* ThFe4Al8 [C2/m], neutral Fe_Al (14-fold site), 26-atom supercell, referenced to the pure elements: r2SCAN+rVV10 (remark: doubtful: it includes the strain energy of another functional's geometry) E_form 0.59 eV
* Hf4Se4Te3S [P3m1], atomically thin sheet, number of layers: 2: LDA (remark: doubtful) mean density of states in a window of roughly ±0.2 eV centred on EF 0.153 states/eV per atom
* Ga2Al2AsP3 [Pm]: PBE0@PBE calculated electronic band gap 2.77 eV
* Zr2TiNbN4 [C2/m]: PBE E_f -1.55 eV per atom
* beta-tin(IV) nitride(0001) surface [P6_3/m], d_slab = 6.9 Å: r2SCAN (remark: doubtful: it includes the strain energy of another functional's geometry) surface formation energy 1.54 J/m²
* ScPb2TaO6 [Amm2], Bi_Pb, 1-in-6 replacement: LDA (remark: doubtful: it includes the strain energy of another functional's geometry) substitution energy E_sub 1.50 eV
* ordered In0.5Ga0.5P(100) surface [Pmn2_1], d_slab = 6.0 Å: PBEsol average nearest-neighbor distance 2.385 Å, geometric slab thickness excluding atomic radii 4.590 Å, smallest interatomic separation 2.314 Å
* zincblende cadmium selenide [F-43m], Mn_Cd, 1-in-16 replacement: PBEsol a-axis lattice constant 6.073 Å, average bond length at the dopant site (4 nearest neighbors) 2.503 Å, change in average atomic volume -1.076 %
* NbV2Si6 [C222], (001) surface, 12.8 Å film: PBEsol work function Φ 4.33 eV
* SnPbS2(110) surface [P4/mmm], d_slab = 8.8 Å: HSE06 CBM depth below vacuum 3.31 eV
* Ti2AgZn(110) surface [P4/mmm], d_slab = 4.0 Å: PBEsol net spin moment 0.54 μB per atom
* Ge3Si3N8 [Pm], S substituting for N (site 7 of 8), 1 in 16: r2SCAN+rVV10 calculated widest gap in the density of states around EF 2.943 eV, calculated HOMO-LUMO gap 0.000 eV
* GaAlBAs3 [C222_1], Hg_B, 1-in-4 replacement: r2SCAN (remark: doubtful: it includes the strain energy of another functional's geometry) substitution energy E_sub 1.05 eV
* SrGeTeS6 [P312], (11-20) surface, 6.3 Å film: SevenNet-0 (machine-learned potential) (remark: doubtful: the cells may differ in a second way, such as a distortion that only some of them made, so their differences needn't come from the stated change) surface formation energy -0.19 J/m²
* Bi (bismuth), (0001)-oriented slab, around 8 angstroms thick, outermost bismuth swapped out for antimony: PBE+SOC (remark: doubtful) work function Φ 4.42 eV
* GaInN2 [P3m1]: WC average volume per atom 13.7 Å3/atom